DFT (PBE) predicts that 3C-SiC (space group F-43m) has an E_form of -0.24 eV atom⁻¹. When it is measured, the formation enthalpy is -65.3 kJ/mol, or -0.338 eV/atom (cubic, beta, 298.15 K).